Calculated properties

RPBE//rev-vdW-DF2 run on reaction HCl* → Cl* + H* on Al/Sc-terminated Al3Sc(111) precovered with 8.6 Cl per nm², 1.16 nm² cell (remark: the clean surface's value is doubtful; it binds differently on the clean surface) finished: transition-state energy relative to that on the clean surface, both referenced to the gas phase = 0.89 eV